The (001) surface of Cs3H2F (space group Immm) (6.5 Å film) was studied in GGA-PBEsol, where its calculated direct gap E_g,dir equals 2.262 eV.
A (10-10)-oriented surface of CaO3Sr2 (space group No. 164) (12.3 Å thick) was studied in HSE06, where its calculated direct gap E_g,dir equals 2.359 eV.
Within TASK, a (110)-oriented surface of HKO3Se (space group No. 2) (10.0 Å thick) is found to have a calculated direct gap E_g,dir of 5.610 eV.
Within r²SCAN, a (100)-oriented surface of Ca2O8Zr3 (space group No. 12) (5.2 Å thick) is found to have a calculated direct gap E_g,dir of 4.191 eV.
Within HSE12, a (100) film of KNa2O4V (thickness ≈ 14 Å, indices referred to the ordered cell) is found to have a calculated direct gap E_g,dir of 5.504 eV.
Hf3Pt2Se10 (space group C2/m) was studied in HSE06+D3, where its calculated direct gap E_g,dir equals 1.277 eV.
Within HSE06, a (110)-oriented surface of CsLiPbSe2 (space group No. 12) (8.6 Å thick) is found to have a calculated direct gap E_g,dir of 2.724 eV.
Al2AsSb (space group No. 156) was studied in r²SCAN, where its calculated direct gap E_g,dir equals 0.925 eV.
Within HSE06, BiKPb (space group No. 186) is found to have a calculated direct gap E_g,dir of 0.572 eV.
Ba2HfOS3 (space group No. 71) was studied in LDA, where its calculated direct gap E_g,dir equals 1.459 eV.
Within rVV10, alpha-I2Zr is found to have a calculated direct gap E_g,dir of 0.271 eV. When it is measured, the band gap is 0.1 eV (α (β-MoTe2 type), approximate, electrical).
A (001)-oriented surface of Al2GeO5 (space group No. 63) (9.4 Å thick) was studied in PBEsol+D3, where its calculated direct gap E_g,dir equals 4.154 eV.
The (100) surface of KLiZnTe2 (space group I-4m2) (17.3 Å film) was studied in HSE06, where its calculated direct gap E_g,dir equals 2.131 eV.
Within r²SCAN+rVV10, a sheet of CaI2 (space group No. 166) (thickness of 4 layers) is found to have a calculated direct gap E_g,dir of 4.673 eV.
A (001)-oriented surface of CdF4Rb2 (space group No. 139) (13.8 Å thick) was studied in LDA+SOC, where its calculated direct gap E_g,dir equals 4.396 eV.
Tl2CdGeS4 (space group I-42m) was studied in HSE06, where its calculated direct gap E_g,dir equals 1.643 eV.
A sheet of I2La2Sn (space group No. 164) (thickness of 2 layers) was studied in LAK, where its calculated direct gap E_g,dir equals 0.552 eV.
Within HISS+SOC, BiIrS (space group No. 29) is found to have a calculated direct gap E_g,dir of 1.870 eV and a hole effective mass (harmonic mean over directions) of 0.431 m₀.
Within HSE06, a sheet of Cl2HTl (space group No. 11) (thickness of 2 layers) is found to have a calculated direct gap E_g,dir of 4.282 eV.
The (100) surface of GaAl4N5 (space group I-4) (10.4 Å film) was studied in HSE06, where its calculated direct gap E_g,dir equals 1.989 eV.
Within HSE06+D3(BJ), MoNbS6V (space group No. 8) (remark: doubtful) is found to have a calculated direct gap E_g,dir of 0.488 eV.
Within HSE06+D3, a sheet of Mo3S5Te (space group No. 8) (thickness 1 layer) is found to have a calculated direct gap E_g,dir of 2.155 eV.
Within rev-vdW-DF2, O3Pb2 (space group No. 62) is found to have a calculated direct gap E_g,dir of 0.688 eV.
A (010)-oriented surface of Cl3I2In5 (space group No. 12) (9.5 Å thick) was studied in GGA-PBEsol, where its calculated direct gap E_g,dir equals 1.608 eV.
Within HSE06, S2SeTe2Zn5 (space group No. 160) is found to have a calculated direct gap E_g,dir of 1.279 eV.
Within HISS, the (001) surface of AgGaOS (space group P21/c) (14.6 Å film) is found to have a calculated direct gap E_g,dir of 3.139 eV.
Within GGA-PBEsol, the (100) surface of NbAsO5 (space group P4/n) (6.6 Å film) is found to have a calculated direct gap E_g,dir of 2.951 eV.
Within HSE06+D3, a sheet of InSbSe (space group Pm) (4 layers) is found to have a calculated direct gap E_g,dir of 0.845 eV.
Within HISS, a (010)-oriented surface of Br5Li3Tl2 (space group No. 12) (8.3 Å thick) is found to have a calculated direct gap E_g,dir of 4.822 eV.
Within BEEF-vdW, a (100)-oriented surface of AlIn4P3Sb2 (space group No. 119) (8.6 Å thick) is found to have a calculated direct gap E_g,dir of 0.813 eV.
Within HSE06, the (100) surface of SrMg2O3 (space group Immm) (6.7 Å film) is found to have a calculated direct gap E_g,dir of 3.681 eV.
Within HSE06, HgSeTe4Zn4 (space group No. 160) is found to have a calculated direct gap E_g,dir of 0.818 eV.